orthorhombic Li3ZnAg3 (Amm2)
functional: DFT-r2SCAN
average distance from Zn to its 14 nearest neighbors: 2.884 angstrom